Q: What does r²SCAN+rVV10 give for a film of cubic CaTe(100) on tetragonal Cu2HgSiTe4(001)?
A: The work of separation (WoS) is 0.62 J/m^2, the shortest interatomic distance across the interface is 2.77 Å and the interface dipole (ID) is -0.60 eV.